DFT-r2SCAN run on cobalt disilicide (Fm-3m, no. 225), fluorite-type structure, in shear on (110) along [1-10], other stresses relaxed (remark: past the first instability in r2SCAN) finished: Si–Si distance for the most elongated Si–Si neighbor pair under 42% shear strain = 3.401 Å, Si–Si distance for the most elongated Si–Si neighbor pair under 45.5% shear strain = 3.471 Å, Si–Si distance for the most elongated Si–Si neighbor pair under 49% shear strain = 3.538 Å, Si–Si distance for the most elongated Si–Si neighbor pair under 50.5% shear strain = 3.571 Å, Si–Si distance for the most elongated Si–Si neighbor pair under 52.5% shear strain = 3.611 Å, Si–Si distance for the most elongated Si–Si neighbor pair under 56% shear strain = 3.684 Å